| Crystal | System | Method | Remark | +1/0 trap level above the GaN valence band edge [eV] |
|---|---|---|---|---|
| O vacancy with added H near the interface of SiO2 on the polar faces of GaN | SiO2/GaN interface #1 (Ga-polar, (0001)), 0.7 Å on the amorphous SiO2 side | TASK | one site in one model; a metastable level in HSE06; the same calculation in HSE06 missed its lab check | 2.22 |